Computed values

MnFe3 [#221] was studied in PET-OMat-S (machine-learned potential), where its polycrystalline transverse sound velocity equals 2.871 km/s and its Debye temperature from elastic wave velocities equals 417.0 K.